4H-SiC (space group P63mc), vacancy of Si, 4H polytype, charge -3, spin 1/2, on the quasi-cubic site of Si, about Cs symmetry, nucleus: C with 3 Si at 1.78 to 1.79 Å, 3.39 Å from the atom with the most spin by PBEsol on HSE06 geometries (remark: a mean over unlike nuclei or directions; rough, as it's sensitive to the k-mesh) -> isotropic ¹³C hyperfine coupling a -0.94 MHz, axial ¹³C hyperfine coupling b (A∥ = a + 2b) 0.94 MHz